Simulation summary

At the r²SCAN level, the (0001) surface of Cr3Nb9S16 [P-3m1] shows a surface energy per unit area of 0.8 J/m^2.